At the RPBE level, the (210) surface of TiCuGe (Pnma) (slab: large) shows an adsorption energy of atomic hydrogen at the GGA-RPBE level of -0.39 eV, an adsorption energy of atomic nitrogen at the GGA-RPBE level of -0.80 eV and a ΔE_H* − ΔE_N* (RPBE) of 0.41 eV.

At the RPBE level, the Heusler Cu2TiIn (110) surface shows an adsorption energy of atomic hydrogen at the GGA-RPBE level of -0.49 eV.

According to RPBE, the K2PdHg2 (010) surface (Cmce) (slab: large) (remark: relaxed again to an a axis 10% longer than its try's) has an adsorption energy of atomic hydrogen at the GGA-RPBE level of -0.03 eV, a RPBE E_ad(CO) of -0.81 eV and a RPBE-calculated ΔE_ads(H) − ΔE_ads(CO) of 0.78 eV.

According to RPBE, the ε-NiIn (10-10) surface (P6/mmm) has an adsorption energy of atomic hydrogen at the GGA-RPBE level of -0.24 eV.

According to RPBE, the Mg2PtSi (0001) surface (P63/mmc) has an adsorption energy of atomic hydrogen at the GGA-RPBE level of -0.39 eV, a RPBE E_ad(CO) of -0.84 eV and a RPBE-calculated ΔE_ads(H) − ΔE_ads(CO) of 0.44 eV.

At the RPBE level, the (001) surface of Nb12O29 (C2/m) shows an adsorption energy of atomic hydrogen at the GGA-RPBE level of 0.54 eV.

At the RPBE level, the (110) surface of MgNi2Sn (Fm-3m) shows an adsorption energy of atomic hydrogen at the GGA-RPBE level of -0.45 eV.

At the RPBE level, the Pd8H7 (111) surface (Fm-3m) shows an adsorption energy of atomic hydrogen at the GGA-RPBE level of -0.05 eV.